Simulation summary

| Formula | Case | Method | Remark | Result |
|---|---|---|---|---|
| thermal ALD of Al3Sc on Al/Sc-terminated Al3Sc(111) from ScBr3, then Al(CH3CH(CH2)CH3)3 | doses: 10 Pa for 2 s then 100 Pa for 10 s, with 5 s purges | a mean-field microkinetic model on optB88-vdW//rev-vdW-DF2 (worse than guessing on published processes) | this model missed its lab check; no growth of Al3Sc; that may be false, as this functional puts deposition too far uphill; not yet steady | net growth per cycle (GPC) of Al at 100 °C 0.00 atoms/nm²; net growth per cycle (GPC) of Sc at 100 °C 0.00 atoms/nm² |
| thermal ALD of RuAl on Al-terminated RuAl(100) from Ru(C6H6)(chd), then Al(CH3)2Cl, then H2 | doses: 10 Pa for 2 s then 100 Pa for 10 s then 100 Pa for 10 s, with 5 s purges, chd: 1,3-cyclohexadiene | a mean-field microkinetic model on RPBE//rev-vdW-DF2 (worse than guessing on published processes) | this model missed its lab check; growth from the precursor alone may be false; the model has no sink for the precursor's carbon, so any that stays limits growth; no growth of RuAl, with solid C favoured; that may be false, as this functional puts deposition too far uphill; not yet steady | net growth per cycle (GPC) of Al at 200 °C 0.015 atoms/nm²; net growth per cycle (GPC) of Ru at 200 °C 0.00 atoms/nm² |
| thermal ALD cycle CoH(PF3)4 → purge → Al(C2H5)3 → purge for CoAl on the Al/Co-terminated (110) surface of CoAl | doses: 10 Pa for 2 s then 100 Pa for 10 s, with 5 s purges | a mean-field microkinetic model on optB88-vdW//rev-vdW-DF2 (worse than guessing on published processes) | this model missed its lab check; growth from the precursor alone may be false; no growth of CoAl, with solid C favoured; that may be false, as this functional puts deposition too far uphill; the co-reactant alone keeps depositing its own metal; not yet steady | net growth per cycle (GPC) of Al at 300 °C 0.11 atoms/nm²; net growth per cycle (GPC) of Co at 300 °C 0.00 atoms/nm² |
| thermal ALD of Al3Ti on Al-terminated Al3Ti(110) from TiF4, then Al(CH3CH(CH2)CH3)3 | doses: 10 Pa for 2 s then 100 Pa for 10 s, with 5 s purges | a mean-field microkinetic model on RPBE//rev-vdW-DF2 (worse than guessing on published processes) | this model missed its lab check; etching; that may be false, as this functional puts deposition too far uphill; the amount may depend on the film's assumed reach; etching may be this functional's error | net growth per cycle (GPC) of Al at 400 °C -11 atoms/nm²; net growth per cycle (GPC) of Ti at 400 °C -3.8 atoms/nm² |
| thermal ALD of RhAl on Al/Rh-terminated RhAl(110) from Rh(CH2CHCH2)3, then Al(CH3CH(CH2)CH3)3 | doses: 10 Pa for 2 s then 100 Pa for 10 s, with 5 s purges | a mean-field microkinetic model on r2SCAN+rVV10//rev-vdW-DF2 (worse than guessing on published processes) | this model missed its lab check; the model has no sink for the precursor's carbon, so any that stays limits growth; no growth of RhAl, with solid C favoured; that may be false, as this functional puts deposition too far uphill | net growth per cycle (GPC) of Al at 100 °C 0.00 atoms/nm²; net growth per cycle (GPC) of Rh at 100 °C 0.00 atoms/nm² |
| thermal ALD, film: Al3Ta, starting surface: Al3Ta(110), Al-terminated, pulse sequence: TaF5, Al(C2H5)3 | doses: 10 Pa for 2 s then 100 Pa for 10 s, with 5 s purges | a mean-field microkinetic model on rev-vdW-DF2 (worse than guessing on published processes) | this model missed its lab check; whether it grows is reversed if a metal atom can join or leave the film with one halogen; the cycles deposit an excess of the co-reactant's metal, off the film's composition; the amount may depend on the film's assumed reach; the co-reactant alone keeps depositing its own metal; the outcome rests on a by-product's vapour pressure, which is very unsure | net growth per cycle (GPC) of Al at 400 °C 59000 atoms/nm²; net growth per cycle (GPC) of Ta at 400 °C 9.3 atoms/nm² |
| NiAl thermal ALD on Al/Ni-terminated NiAl(110) using Ni(allyl)Cp followed by AlH(CH3)2 | doses: 10 Pa for 2 s then 100 Pa for 10 s, with 5 s purges | a mean-field microkinetic model on RPBE//rev-vdW-DF2 (worse than guessing on published processes) | this model missed its lab check; the model has no sink for the precursor's carbon, so any that stays limits growth; saturation is unsure, as dense layers rebuild the surface; no growth of NiAl, with solid C favoured; that may be false, as this functional puts deposition too far uphill; not yet steady | net growth per cycle (GPC) of Al at 300 °C 0.022 atoms/nm²; net growth per cycle (GPC) of Ni at 300 °C 0.00 atoms/nm² |
| thermal ALD of IrAl on Al/Ir-terminated IrAl(110) from IrF6, then Al(CH3)2Cl, then H2 | doses: 10 Pa for 2 s then 100 Pa for 10 s then 100 Pa for 10 s, with 5 s purges | a mean-field microkinetic model on rev-vdW-DF2 (worse than guessing on published processes) | this model missed its lab check; saturation is unsure, as dense layers rebuild the surface; by-products leave only because the model's crowding weakens their binding; self-limited growth, off the film's composition, with solid AlF3 favoured | net growth per cycle (GPC) of Al at 300 °C 0.00 atoms/nm²; net growth per cycle (GPC) of Ir at 300 °C 0.55 atoms/nm² |
| thermal ALD of CuAl2 on Al-terminated θ-CuAl2(001) from Cu(dmap)2, then Al(CH3)2Cl, then H2 | doses: 10 Pa for 2 s then 100 Pa for 10 s then 100 Pa for 10 s, with 5 s purges, dmap: 1-dimethylamino-2-propoxide | a mean-field microkinetic model on rev-vdW-DF2 (worse than guessing on published processes) | this model missed its lab check; the precursor already loosens a ligand as it lands; the model has no sink for the precursor's carbon, so any that stays limits growth; saturation is unsure, as dense layers rebuild the surface; self-limited growth, off the film's composition, with solid Al2O3 favoured | net growth per cycle (GPC) of Al at 400 °C 1.3 atoms/nm²; net growth per cycle (GPC) of Cu at 400 °C 1.2 atoms/nm² |
| thermal ALD of TiAl on Al-terminated γ-TiAl(110) from Ti(CH3)Cl3, then AlH3(N(CH3)3) | doses: 10 Pa for 2 s then 100 Pa for 10 s, with 5 s purges | a mean-field microkinetic model on optB88-vdW//rev-vdW-DF2 (worse than guessing on published processes) | this model missed its lab check; growth from the precursor alone may be false; the model has no sink for the precursor's carbon, so any that stays limits growth; some by-products' volatility is assumed; saturation is unsure, as dense layers rebuild the surface; no growth of TiAl, with solid TiC favoured; that may be false, as this functional puts deposition too far uphill; not yet steady | net growth per cycle (GPC) of Al at 100 °C 0.00 atoms/nm²; net growth per cycle (GPC) of Ti at 100 °C 0.0069 atoms/nm² |